First-principles data

Q: What does BLYP+D3 give for rhombohedral Mg<sub>2</sub>Cd<sub>2</sub>Zn<sub>3</sub>O<sub>7</sub> (magnesium cadmium zinc oxide) in R3m, #160 (+2.4% biaxial strain parallel to (0001))?
A: The energy relative to the unstrained structure is 8.756 meV/atom and the half-trace of the in-plane stress tensor (compression negative) is 4.151 GPa.

Q: What does r2SCAN meta-GGA give for tetragonal CaMnSe<sub>2</sub> (calcium manganese selenide) in I4<sub>1</sub>/amd, #141?
A: The total magnetic moment per atom is 0.00 μB/atom.